When spinel MgSc<sub>2</sub>Te<sub>4</sub> is calculated with r2SCAN+rVV10, the net moment is 0.00 μB/atom. We ran r2SCAN+U+rVV10 on CuMn<sub>2</sub>O<sub>6</sub> (P-31m) and found that its shear modulus is 79 GPa and its Young's modulus is 205 GPa.